With rigid-ion Morse (force field), we obtain for barium zinc oxide (BaZnO₂) (space group P3₁21) (-3% axial strain in the [11̄00] direction) a frequency of the lowest Γ-point optical mode (negative values denote imaginary frequencies) of 87.40 cm^-1.
With LDA, we obtain for Cd3ZnS3Se (space group P3m1) an E_form of -0.66 eV/atom.